Calculated properties

Ag2SiS3 (P21/c) | DFT (r2SCAN) | shear modulus: 14 GPa | Young's modulus: 37 GPa
Ho4Rh7Ge6 (Im-3m, cubic) | DFT (r2SCAN) | plasma energy in r2SCAN: 2.88 eV | Drude lifetime of the electrons at 300 K: 11.5 fs | rise of the phonon-limited resistivity with temperature at 300 K: 0.360 % per K | ratio of the highest to the lowest resistivity by direction: 1.00 | phonon-limited resistivity at 300 K along the best direction: 51.44 μΩ cm
Th3OsTe2 (Cmcm), no spin | hybrid DFT (HSE06) | formation energy: -1.02 eV per atom
Ba4LaO5 (I4) | r2SCAN+rVV10 | contrast of the reflectance between polarisations at 633 nm: 1 points